We ran PBEsol on C in bcc Mo at the Σ = 3 symmetric tilt boundary, GB plane (111), rotation axis [11̄0] (one segregated atom for every 0.69 nm² of boundary) (remark: the same calculation in r2SCAN missed its lab check) and found that its segregation energy from an interstitial site in bulk Mo (negative if bound) (most stable site) is -2.40 eV.